Calculated properties

Task: estimate the DFT (r2SCAN) result for GaIn8Pt3 in Pm-3m, no. 221.
Answer: formation energy -0.48 eV/atom

Task: estimate the DFT (r2SCAN) result for Rb2InPuO6 in Fm-3m.
Answer: formation energy -2.15 eV/atom

Q: What does DFT (r2SCAN) give for ZnSr2Si2 in C2/m, no. 12?
A: The formation energy is -0.46 eV/atom.

Task: estimate the DFT (r2SCAN) result for In3RuBa in Pm-3m, no. 221.
Answer: formation energy -0.39 eV/atom

Task: estimate the r²SCAN+rVV10 result for In2Ba3As4 in Pnnm, no. 58.
Answer: formation energy -1.08 eV/atom

Q: What does DFT (r2SCAN) give for Ni7Hf in Fm-3m, no. 225?
A: The formation energy is -0.12 eV/atom.

Q: What does DFT (r2SCAN) give for Co2Mg3Sc2 in Cmmm, no. 65?
A: The formation energy is -0.12 eV/atom.

Task: estimate the DFT (r2SCAN) result for AlCaIO6 in P-31c, no. 163.
Answer: formation energy -1.96 eV/atom

Task: estimate the DFT (r2SCAN) result for GaAgBaGe2 in I-4m2, no. 119.
Answer: formation energy -0.39 eV/atom

Q: What does DFT (r2SCAN) give for yttrium oxysulfide in Immm, no. 71?
A: The formation energy is -3.44 eV/atom.

Q: What does DFT (r2SCAN) give for RaLa2F8 in C2/m?
A: The formation energy is -4.38 eV/atom.

Q: What does r²SCAN+rVV10 give for Li2CsCl2F in Cmcm, no. 63?
A: The formation energy is -2.49 eV/atom.

Task: estimate the DFT (r2SCAN) result for U2LaLi3Se6 in C2/m, no. 12.
Answer: formation energy -1.71 eV/atom

Task: estimate the DFT (r2SCAN) result for MgRh2Sn in Fm-3m.
Answer: formation energy -0.67 eV/atom

Task: estimate the r²SCAN+rVV10 result for PdY2Sb2 in P6_3mc, no. 186.
Answer: formation energy -1.26 eV/atom

Task: estimate the DFT (r2SCAN) result for ordered Rb1.5K0.5F3 in C2/m, no. 12.
Answer: formation energy -2.31 eV/atom

Task: estimate the DFT (r2SCAN) result for Sn2La5Ge2 in Cmce, no. 64.
Answer: formation energy -0.91 eV/atom

Task: estimate the r²SCAN+rVV10 result for LuLiP2S6 in C2/c, no. 15.
Answer: formation energy -1.03 eV/atom

Task: estimate the r²SCAN+U+rVV10 result for VRb2Cl5 in Fmm2, no. 42.
Answer: formation energy -1.87 eV/atom

Q: What does r²SCAN+rVV10 give for NpMnTlSe3 in P2_1/m, no. 11?
A: The formation energy is -1.19 eV/atom.

Task: estimate the DFT (r2SCAN) result for KVO2(HPO4) in Pbca.
Answer: formation energy -2.30 eV/atom

Q: What does DFT (r2SCAN) give for In2Y5Ge in I4/mcm, no. 140?
A: The formation energy is -0.57 eV/atom.

Q: What does DFT (r2SCAN) give for Pt5Mg3 in Cmmm, no. 65?
A: The formation energy is -0.77 eV/atom.

Q: What does r²SCAN+U give for MoCa2K3O6 in C2/m, no. 12?
A: The formation energy is -2.39 eV/atom.